DFT-PBEsol run on YTh3 (Pm-3m) (remark: doubtful) finished: enthalpy of mixing ΔH_mix with respect to pure Fm3̄m thorium and Fm3̄m yttrium = 50.91 meV atom⁻¹, isotropic Poisson ratio (VRH) = 0.231, transverse sound velocity vt of the polycrystalline aggregate = 1.859 km s⁻¹, Debye temperature (elastic) = 196.2 K